| compound | symmetry | system | functional | remark | ²⁹Si principal hyperfine coupling constant (smallest in magnitude) [MHz] | ²⁹Si A-tensor principal component of second-largest magnitude [MHz] | largest-magnitude principal component of A(²⁹Si) [MHz] |
|---|---|---|---|---|---|---|---|
| β-silicon nitride | - | Ir at an interstitial site (Ir_{i}), charge +1, spin 1, about S6 symmetry, nucleus: Si with 4 N at 1.72 to 1.76 Å, 3.47 Å from the atom with the most spin, mean of 6 alike | HSE06 | the isotropic part lacks core polarization | 1.22 | 1.98 | 2.29 |
| 4H-silicon carbide | P63mc, #186 | B atom occupying a C lattice site next to a vanadium atom occupying a Si lattice site, 4H polytype, charge -1, spin 1/2, on the quasi-cubic site of C and the quasi-cubic site of Si, about Cs symmetry, nucleus: Si with 3 C at 1.90 to 1.92 Å and 1 B at 1.92 Å, 3.21 Å from the atom with the most spin, mean of 2 alike | HSE06 | a mean over unlike nuclei or directions; sensitive to the k-mesh; the isotropic part lacks core polarization | -31.3 | -31.6 | -36.4 |
| c-silicon | - | Au–Ga defect pair (AuSi–GaSi), charge -1, spin 1/2, about Cs symmetry, nucleus: Si with 3 Si at 2.32 to 2.36 Å and 1 Au at 2.36 Å, 4.1 Å from the atom with the most spin | HSE06 | rough, as it's sensitive to the k-mesh; the isotropic part lacks core polarization | 25.3 | 26.1 | 30.3 |
| low quartz (silica) | - | S–S defect pair (SO–SO), charge +1, spin 1/2, about C2 symmetry, nucleus: Si with 3 O at 1.59 to 1.60 Å and 1 S at 2.15 Å, 2.15 Å from the atom with the most spin, mean of 2 alike | HSE06 | the isotropic part lacks core polarization | 1.61 | -1.63 | 2.01 |